{"compound": "MnCoF₆", "space_group": "#148", "method": "GGA-PBEsol", "remark": "not the ground state", "total magnetic moment per atom [μ_B/atom]": 0.8}
{"compound": "ZrTiVS₆", "space_group": "#8", "method": "HSE06+D3(BJ)", "E_form [eV/atom]": -1.5}